Computed values

Task: estimate the optB88-vdW result for YRu3Si2 (#191) (remark: doubtful).
Answer: near-Fermi-level density of states (DOS, window half-width ≈ 0.2 eV) 0.917 states/eV per atom